DFT results

Compound & Space group & Case & Theory & Remark & Result \\
\hline
Nb9Pd25Au2 & Immm & middle pair & HSE12s & doubtful: it includes the strain energy of another functional's geometry & interaction energy of the pair (negative for attraction) -0.005 eV \\
Cu2Sb3 & R-3c & (10-11) surface, 14.0 Å film & HISS & - & density of states within about 0.2 eV of the Fermi level 0.325 states/eV per atom \\
MnGa4 & Im-3m & Pt substituting for Mn, 1 in 8 & PBEsol & doubtful & substitution energy 1.1 eV \\
Cd5S3Te2 & Cm, monoclinic & Sb incorporated on the Te sublattice, 1 in every 6 substituted & r2SCAN & - & lattice constant a 7.510 Å; lattice constant b 21.89 Å; lattice constant c 4.253 Å; mean distance from the doped site to its 4 nearest neighbours 2.772 Å; change in volume per atom -0.333 % \\
LaPt3Al2 & Cmcm & - & MACE-MPA-0 (machine-learned potential) & - & energy of formation -1.1 eV/atom \\
(11-20)-oriented CaLa2P surface & R-3m, rhombohedral & 4.0 Å slab & HSE06 & - & calculated band gap 0.0 eV \\
Cd4Zn3S4Se3 & R3m, rhombohedral & neutral Cd-site vacancy (site 1 of 4), 42-atom simulation cell, with respect to the elemental phases & HSE06 & doubtful: it includes the strain energy of another functional's geometry & defect formation energy 4.6 eV \\
(001)-oriented Li2O surface & Pnma, orthorhombic & 5.8 Å slab & rev-vdW-DF2 & - & electron affinity 1.6 eV \\
Nb3Au2 & I4/mmm & Si substituting for Nb (next to 5 Au and 9 Nb), 16.7% Si & HSE12 & - & density of states within about 0.4 eV of the Fermi level 0.481 states/eV per atom \\
AgAl8 & I4/mmm & (001) surface, 8.0 Å film & HSE06 & doubtful: it includes the strain energy of another functional's geometry & surface energy 1.0 J/m2 \\
(100)-oriented Hf2Zn2Ga surface & P4/mbm, tetragonal & 12.8 Å slab & LDA & - & work function 3.5 eV \\
CrPt5P & P4/mmm & neutral Pt vacancy (11-fold site), 28-atom cell, from the pure elements & PBEsol & - & defect formation energy 1.3 eV \\
CdGeN2 & I-42d & Zn substituting for Cd, 1 in 10 & LDA & doubtful: it includes the strain energy of another functional's geometry & substitution energy -0.7 eV \\
CdZnSSe & Pm & (010) surface, 10.1 Å film & r2SCAN & - & electron affinity 3.9 eV \\
(100)-oriented TiPt8 surface & I4/mmm, tetragonal & 4.1 Å slab & PET-OMAD-S (machine-learned potential) & - & surface energy 2.4 J/m2 \\
(11-20)-oriented BaSrMgPd surface & R3m, rhombohedral & 4.6 Å slab & TASK & - & work function 2.1 eV \\
Ta3TiVC5 & R3m, rhombohedral & neutral C-site vacancy (site 4 of 5), 40-atom host supercell & r2SCAN & - & mean outward shift of the defect site's first shell of neighbours 0.064 Å \\
Pd2Ni6N & Fm-3m & (111) surface, 16.9 Å film & r2SCAN & - & density of states within about 0.2 eV of the Fermi level 1.261 states/eV per atom \\
Hf3ZrO8 & I-42m, tetragonal & - & LAK & - & energy of mixing from HfO2 and ZrO2 in the P42/nmc structure 0.838 meV/atom \\
ilmenite-type NiTiO3 & - & Se incorporated on the Ti sublattice, 1 in every 8 substituted & r²SCAN+rVV10 & not the ground state & net spin moment of the cell 16 μB; largest spin moment on one atom 1.669 μB \\
Y3Pd12Bi & P4/mmm, tetragonal & neutral Pd-site vacancy (site 5 of 5), 32-atom host supercell & mBEEF & - & density of states within about 0.4 eV of the Fermi level 0.438 states/eV per atom \\
Na3AlF6 & P21/c & Ga substituting for Al, 1 in 4 & HSE06 & - & calculated widest gap near the Fermi level 8.883 eV; calculated gap between filled and empty levels 8.883 eV \\
SnGeSSe3 & P21/m, monoclinic & free-standing 2D crystal, layer count 1 & LDA & - & electron affinity 5.7 eV \\
(100)-oriented HfZrNb2Sn2 surface & I4mm, tetragonal & 4.0 Å slab & r2SCAN & - & calculated band gap 0.0 eV \\
(110)-oriented Ta4NbW surface & P4/mmm, tetragonal & 9.2 Å slab & PBEsol & - & work function 4.8 eV \\
Cu2HfSe2Te & P-1, triclinic & I incorporated on the Se sublattice (next to 3 Cu and 1 Hf), 1 in every 8 substituted & HSE06 & doubtful: it includes the strain energy of another functional's geometry & substitution energy 1.3 eV \\
(010)-oriented La6AgIn5 surface & Cmmm, orthorhombic & 8.2 Å slab & vdW-DF & - & density of states within about 0.2 eV of the Fermi level 1.292 states/eV per atom \\
YScTa2O8 & P2 & - & r2SCAN & - & energy of formation -3.5 eV/atom \\
Sn2Ge2SeTe3 & R3m, rhombohedral & neutral Se-site vacancy, 32-atom host supercell & HSE06 & doubtful & calculated gap between filled and empty levels 0.091 eV \\
(11-20)-oriented PdPtGe surface & P3m1, trigonal & 6.1 Å slab & PBEsol & - & density of states within about 0.2 eV of the Fermi level 0.619 states/eV per atom \\
Ga3N2P & Imm2, orthorhombic & Te incorporated on the P sublattice, 1 in every 5 substituted & r2SCAN & - & substitution energy 2.6 eV \\
MnFe5GeGa & Amm2, orthorhombic & - & SevenNet-0 (machine-learned potential) & - & shear modulus (Hill average) 41.28 GPa; Young's modulus (Hill average) 108.4 GPa; highest zone-centre vibration of the computed cell 242.0 cm⁻¹; Poisson's ratio (Hill average) 0.313; longitudinal speed of sound in a polycrystal 4.279 km/s; transverse speed of sound in a polycrystal 2.234 km/s \\